Computed values

Ga₂BiPO₈ in Cmmm
functional: r²SCAN+D4
volume per atom: 10.0 Å³ per atom